Computed values

We ran DFT-r2SCAN on Al-doped Σ7 (321)[1̄11] symmetric tilt grain boundary in fcc Cu (one impurity atom per 0.96 nm²) (remark: not checked against measurements) and found that its free-surface segregation energy from a substitutional site in bulk Cu (negative if bound) (solute at its most stable site on either fracture surface) is -0.13 eV.
When indium at the coincidence-lattice interface between the (111) face of Cu and the (0001) face of Ru (0.72 nm² of interface per solute atom, supercell with 13:12 surface cells, rotation angle 16.1°, in-plane strains in Ru of -2.7% and -2.7%) is calculated with DFT-r2SCAN (remark: not checked against measurements; an idealized interface, with no sites tried inside the Ru; the conductor would break within itself first), the free-surface segregation energy from a substitutional site in bulk Cu (negative if bound) (solute on the Cu fracture surface) is -1.23 eV.
We ran DFT-r2SCAN on Si at the coincidence interface of Cu(111) with N-terminated TiN(111) (one solute atom per 0.66 nm², matched at 4:3 surface cells, rotated by 30°, TiN strained by -2.4% and -2.4%) (remark: not checked against measurements; an idealized interface, with no sites tried inside the TiN) and found that its free-surface segregation energy from a substitutional site in bulk Cu (negative if bound) (solute on the TiN fracture surface) is -1.60 eV.
We ran DFT-r2SCAN on interfacial Si in the Cu(111)/Ta-TaN(0001) coincidence interface (Ta-terminated TaN, WC structure type) (one solute atom per 0.66 nm², with TaN strained -0.6% and -0.6% to fit a 4:3 surface-cell match at 30° rotation) (remark: not checked against measurements; an idealized interface, with no sites tried inside the TaN; the host has moments that may be an artifact; the conductor would break within itself first) and found that its free-surface segregation energy from a substitutional site in bulk Cu (negative if bound) (solute on the TaN fracture surface) is -0.41 eV.
We ran DFT-r2SCAN on Ti at the coincidence-site interface formed by Cu(111) and 3C-SiC(1̄1̄1̄) with C termination (one solute atom per 0.72 nm², with SiC strained -1.4% and -1.4% to fit a 13:9 surface-cell match at 13.9° rotation) (remark: not checked against measurements; an idealized interface, with no sites tried inside the SiC) and found that its free-surface segregation energy from a substitutional site in bulk Cu (negative if bound) (solute on the Cu fracture surface) is -0.19 eV.